{"compound": "monoclinic HfO2", "space_group": "P21/c", "system": "Al on Hf's site, charge 0, spin 1/2, about C1 symmetry, nucleus: O with 3 Hf at 2.03 to 2.16 Å, 2.94 Å from the atom with the most spin", "method": "HSE06", "remark": "a lower, rearranged state exists", "isotropic ¹⁷O hyperfine coupling a [MHz]": -3.75, "axial ¹⁷O hyperfine coupling b (A∥ = a + 2b) [MHz]": -4.12, "quadrupole coupling eQVzz/h of ¹⁷O [MHz]": -0.98, "field-gradient asymmetry η": 0.70, "net spin on the atom (in its Voronoi cell) [electrons]": 0.022, "net s spin on the atom (in its PAW sphere) [electrons]": 0.001}
{"compound": "α-quartz silicon(IV) oxide", "system": "Al_Si–Cu_i pair, charge +1, spin 1/2, about C1 symmetry, nucleus: O with 1 Si at 1.64 Å, 1 Al at 1.81 Å and 1 Cu at 1.99 Å, 1.99 Å from the atom with the most spin", "method": "r²SCAN on HSE06 geometries", "remark": "in a test radical the isotropic part was over 25% off the all-electron value", "isotropic ¹⁷O hyperfine coupling a [MHz]": -49.9, "axial ¹⁷O hyperfine coupling b (A∥ = a + 2b) [MHz]": -17.5}
{"compound": "α-aluminium oxide", "system": "Zr_Al, charge -1, spin 1, about C3 symmetry, nucleus: O with 3 Al at 1.78 to 1.91 Å and 1 Zr at 2.12 Å, 2.12 Å from the atom with the most spin, mean of 3 alike", "method": "r²SCAN on HSE06 geometries", "remark": "in a test radical the isotropic part was over 25% off the all-electron value", "isotropic ¹⁷O hyperfine coupling a [MHz]": -2.44, "axial ¹⁷O hyperfine coupling b (A∥ = a + 2b) [MHz]": 2.03}